r2SCAN+rVV10 gives the (010) surface of In3AsSe2S (space group Pmn21) (ending in InAs over InS) an isotropic part of the surface stress tensor (positive for tension) of 0.1 N/m.
r2SCAN with HSE06 band edges gives H_{i} in CdSiAsP (space group No. 24) (at the chemical potential limit most favorable to the defect) an E_f(q = +1, EF = E_VBM) of 0.54 eV and an E_f(q = -1, EF = E_VBM) of 2.89 eV.
DFT (r2SCAN) predicts that a (001) slab of EuNi5As3 (space group No. 63) (terminated by half a layer of Ni, with Ni and As beneath) has a WF of 4.52 eV.
DFT (r2SCAN) predicts that a (100) slab of Ta3Ni2Si (space group No. 227) (terminated by half a layer of Si, with 2 Ni beneath) has an isotropic part of the surface stress tensor (positive for tension) of 3.5 N/m.
r2SCAN with HSE06 band edges predicts that Se_{Hg} in defect chalcopyrite HgAl2Se4 (at the chemical potential limit most favorable to the defect) has a defect formation energy with EF halfway between the VBM and CBM of 1.16 eV.
DFT (r2SCAN) gives a (10-10) slab of ZrAuGa (space group No. 187) (Ga-terminated, with Zr beneath and, on the other side, Au-terminated, with Zr beneath) an average surface energy of the two slab faces of 1.95 J m-2 and an average of the principal surface stresses (mean of both faces, tension positive) of 3.3 N/m.
DFT (r2SCAN) predicts that the N_{S}–v_{Mo} center in molybdenite (MoS2) (space group No. 194) (remark: the host may rearrange around N_S–v_Mo(-2); N_S–v_Mo can rearrange into a lower defect) has a binding energy of the complex (isolated defects minus complex) for N_{S}′ + v_{Mo}′ ⇌ (N_{S}–v_{Mo})′′ of -0.07 eV.
r2SCAN+rVV10 with HSE06 band edges gives H_{i} in BaTe2 (space group No. 140) (at the chemical potential limit most favorable to the defect) (remark: further charges may be stable) a defect formation energy with EF halfway between the VBM and CBM of 1.79 eV.
PBE0 gives the Nb_{Sn}–v_{Sn} center in tetragonal rutile SnO2 (remark: Nb_Sn–v_Sn can rearrange into a lower defect; v_Sn can rearrange into a lower defect) a binding energy of the complex (isolated defects minus complex) for Nb_{Sn}• + v_{Sn}′′′ ⇌ (Nb_{Sn}–v_{Sn})′′ of 2.95 eV.
DFT (r2SCAN) gives the (0001) surface of PrCuCd (space group P-62m) (ending in Cu2Cd3 over Pr3Cu and, on the other side, ending in Pr3Cu over Cu2Cd3) an average surface energy of the two slab faces of 1.10 J m-2 and an average of the principal surface stresses (mean of both faces, tension positive) of 0.8 N/m.
DFT (r2SCAN) gives a (110) slab of MoO3 (space group No. 63) (O-terminated, with Mo beneath) an energy of the lowest unoccupied surface state below the CBM of 0.20 eV and an isotropic part of the surface stress tensor (positive for tension) of 2.0 N/m.
DFT (r2SCAN) predicts that a (01-12) slab of Ba4Ir2O9 (space group No. 164) (terminated by half a layer of O, with Ir, 2 O and BaO beneath) has an E_surf of 0.50 J m-2.
DFT (r2SCAN) gives the (101) surface of Ce3Ga4Cl (space group I4/mcm) (ending in half a plane of Cl over Ga) an outward relaxation of surface Cl atoms relative to the slab center of 0.06 Å.
DFT (r2SCAN) predicts that the (010) surface of Cu2CdSnSeS3 (space group Cm) (ending in CuS over CdSnSeS, from the bulk band edges) has a VBM depth below vacuum of 5.58 eV.
DFT (r2SCAN) gives the Ca_{Al}–Ca_{Al} center in α-Al2O3 (remark: the host may rearrange around Ca_Al–Ca_Al(+2); the host may rearrange around Ca_Al–Ca_Al(+1)) a (2+/1+) charge transition level above the VBM of -0.25 eV.
hybrid DFT (HSE06) predicts that Mg_{Sb} in schafarzikite-type MgSb2O4 (remark: further charges may be stable) has a (0/1-) charge transition level above the VBM of 0.81 eV and a (0/1-) charge transition level below the CBM of 2.62 eV.
r2SCAN with HSE06 band edges predicts that S_{In} in normal spinel MgIn2S4 (at the chemical potential limit most favorable to the defect) (remark: further charges may be stable) has an E_f(q = +1, EF = E_VBM) of 1.14 eV, an E_f(q = 0, EF = E_VBM) of 2.41 eV, an E_f(q = -1, EF = E_VBM) of 4.25 eV, an E_f(q = -2, EF = E_VBM) of 6.57 eV and an E_f(q = -3, EF = E_VBM) of 8.77 eV.
r2SCAN+U gives the (010) surface of FeAlF5 (space group Immm) (ending in F over FeAlF3) a m_loc of the uppermost Fe sites of 3.38 Bohr magnetons.
hybrid DFT (HSE06) predicts that interstitial P in SrCa2P2 (space group P-3m1) (remark: further charges may be stable) has a (1-/3-) charge transition level above the VBM of 2.06 eV and a (1-/3-) charge transition level below the CBM of 0.26 eV.
DFT (r2SCAN) predicts that a (10-11) slab of Cu4Ti7S16 (space group No. 160) (Cu-terminated, with 3 S beneath) has a WF of 5.41 eV.
DFT (r2SCAN) predicts that a (20-1) slab of Ti6CO3N2 (space group No. 12) (terminated by half a layer of O, with 3 Ti beneath) has an E_surf of 1.73 J m-2.
DFT (r2SCAN) predicts that Zr on Hf's site next to interstitial H in monoclinic HfO2 (space group P21/c) has a binding energy of the complex (isolated defects minus complex) for Zr_{Hf}× + H_{i}• ⇌ (Zr_{Hf}–H_{i})• of 0.01 eV and a binding energy of the complex (isolated defects minus complex) for Zr_{Hf}× + H_{i}′ ⇌ (Zr_{Hf}–H_{i})′ of 0.08 eV.
DFT (r2SCAN) predicts that the (110) surface of BiIrSe (space group P213) (ending in Bi over BiIrSe, from the bulk band edges) has an electron affinity of 3.97 eV.
r2SCAN with HSE06 band edges gives Mn_{Sc} in Sc2S3 (space group No. 70) (Wyckoff site 16g, x = 0.12, y = 0.12, z = 0.04) a (1+/0) charge transition level above the VBM of 0.70 eV, a (1+/0) charge transition level below the CBM of 1.29 eV, a (0/1-) charge transition level above the VBM of 1.19 eV and a (0/1-) charge transition level below the CBM of 0.81 eV.
DFT (r2SCAN) predicts that v_{Zn}× in Zr3Zn3C (space group No. 227) (32e site (0.2, 0.2, 0.2), under Zn-rich conditions) has a defect formation energy (no ionic relaxation) of 2.26 eV.
r2SCAN+rVV10 predicts that a (101) slab of Ba6Bi3O2 (space group No. 139) (Ba-terminated, with O beneath) has an outward relaxation of surface Ba atoms relative to the slab center of -0.01 Å.
r2SCAN+U gives the (100) surface of CaNiCoF6 (space group P42nm) (ending in 2 F over F, from the bulk band edges) an electron affinity of 3.62 eV.
r2SCAN+U predicts that a (01-12) slab of SrNiF6 (space group No. 166) (F-terminated, with 2 F beneath) has an E_surf of 0.64 J m-2.
DFT (r2SCAN) predicts that a (010) slab of o-MgB12C2 (terminated by half a layer of Mg, with BC beneath) has an isotropic part of the surface stress tensor (positive for tension) of -1.6 N/m.
DFT (r2SCAN) gives v_{Zr}× in Zr2Ga (space group No. 140) (μ_Zr at the Zr-rich limit) (remark: ends as Ga on Zr's site beside a vacancy of Ga) a ΔEf of 3.03 eV.
DFT (r2SCAN) predicts that a (101) slab of Y2AlGe3 (space group No. 62) (Y-terminated, with Y and Ge beneath) has an isotropic part of the surface stress tensor (positive for tension) of 0.4 N/m.
r2SCAN+rVV10 predicts that a (011) slab of CuAlCOCl4 (space group No. 2) (terminated by O (out of OCl), with C, Cl (out of OCl) and Cu beneath) has an isotropic part of the surface stress tensor (positive for tension) of 0.0 N/m.